Computed values

We ran PBEsol on HSE06 geometries on the Ga–Hf complex (GaZr–HfZr) in m-zirconium dioxide (charge 0, spin 1/2, about C1 symmetry, nucleus: Zr with 7 O at 2.03 to 2.28 Å, 2.28 Å from the atom with the most spin) (remark: a lower, rearranged state exists; the sign means little, as η is near 1) and found that its ⁹¹Zr nuclear quadrupole coupling constant (NQCC) is -21.1 MHz.